Calculated properties

AuGe4Te5 [I4/mmm] / r2SCAN+rVV10 / Bader partial charge averaged over Au sites: -0.20 e / Bader partial charge averaged over Ge sites: 0.39 e / Bader partial charge averaged over Te sites: -0.28 e
BaLa2ScO5 [Immm, #71] / r2SCAN / Bader partial charge averaged over Ba sites: 1.25 e / Bader partial charge averaged over La sites: 1.92 e / Bader partial charge averaged over Sc sites: 2.04 e / Bader partial charge averaged over O sites: -1.43 e
YAg2Au8 [C2/m, #12] / r2SCAN / Bader partial charge averaged over Y sites: 1.85 e / Bader partial charge averaged over Ag sites: 0.25 e / Bader partial charge averaged over Au sites: -0.29 e
Sr(OH)Br·4H2O [P-1, #2] / r2SCAN+rVV10 / Bader partial charge averaged over Sr sites: 1.69 e / Bader partial charge averaged over O sites: -1.28 e / Bader partial charge averaged over H sites: 0.61 e / Bader partial charge averaged over Br sites: -0.76 e
K2Cr2O7 [C2/c, #15] / r2SCAN / Bader partial charge averaged over K sites: 0.90 e / Bader partial charge averaged over Cr sites: 2.18 e / Bader partial charge averaged over O sites: -0.88 e
MgTa3Ru4 [I4/mmm, #139] / r2SCAN / Bader partial charge averaged over Mg sites: 1.60 e / Bader partial charge averaged over Ta sites: 1.23 e / Bader partial charge averaged over Ru sites: -1.32 e
Ba2Zr6O13 [C2/m, #12] / r2SCAN / Bader partial charge averaged over Ba sites: 1.64 e / Bader partial charge averaged over Zr sites: 2.45 e / Bader partial charge averaged over O sites: -1.38 e
ordered La3GeTe0.5Se1.5 [C2/m, #12] / r2SCAN+rVV10 / Bader partial charge averaged over La sites: 1.57 e / Bader partial charge averaged over Ge sites: -1.90 e / Bader partial charge averaged over Te sites: -1.36 e / Bader partial charge averaged over Se sites: -1.43 e
Ta6PtGa [Pm-3, #200] / r2SCAN / Bader partial charge averaged over Ta sites: 0.50 e / Bader partial charge averaged over Pt sites: -2.17 e / Bader partial charge averaged over Ga sites: -0.81 e
low-temperature rhombohedral GaMo4S8 / r2SCAN / Bader partial charge averaged over Ga sites: 1.31 e / Bader partial charge averaged over Mo sites: 1.28 e / Bader partial charge averaged over S sites: -0.80 e
BaAgIn4 [Cmcm, #63] / r2SCAN / Bader partial charge averaged over Ba sites: 1.18 e / Bader partial charge averaged over Ag sites: -0.64 e / Bader partial charge averaged over In sites: -0.14 e
Zr5Co4Pt [P4/mmm] / r2SCAN / Bader partial charge averaged over Zr sites: 1.41 e / Bader partial charge averaged over Co sites: -1.32 e / Bader partial charge averaged over Pt sites: -1.76 e